First-principles data

Calculations on a Si dopant on a C site (site 2 of 2) in Hf<sub>4</sub>GaC<sub>3</sub> [P6<sub>3</sub>/mmc] (substitution level 1/18) with PBEsol yield an electronic DOS in a window of about ±0.4 eV centered on the Fermi energy of 0.222 states/eV per atom.